DFT results

r²SCAN+rVV10//rev-vdW-DF2 run on CH3CH2O adsorbed on F-precovered Rh(111) with 9.9 F atoms per nm², 1.01 nm² of surface per periodic cell (remark: the same calculation in rev-vdW-DF2 missed its lab check on clean surfaces; the slab's lower magnetic state isn't used) finished: formation energy taking CH4(g), H2O(g) and H2(g) as reference states = 1.16 eV, adsorption energy penalty vs. the clean surface (positive = weaker binding) = -0.03 eV
r²SCAN run on GeO2/Ge(001) interface with a nearby oxygen vacancy, 4.1 Å inside amorphous GeO2 from interface 1, site with 2 bonds to Ge, EF set at EV of Ge, exchange with O2 molecules (remark: one site in one model; not checked against measurements) finished: formation energy of the defect with charge q = 0 = 3.21 eV
r²SCAN run on interstitial H near the interface of amorphous Al2O3 on ZnO(11-20), 0.8 Å into the ZnO from interface 1, bonded to 1 O at charge +1, bonded to 2 Zn at charge -1, Fermi level at the VBM of ZnO, against H2 molecules (remark: one site in one model; not converged with the cell's size; its depth differs with its charge; not checked against measurements) finished: formation energy of the defect with charge q = +1 = -1.30 eV
RPBE//rev-vdW-DF2 run on OH/NiAl(100) (Al-terminated) (remark: the same calculation in rev-vdW-DF2 missed its lab check) finished: formation energy (reference species: H2O(g), H2(g)) = -1.51 eV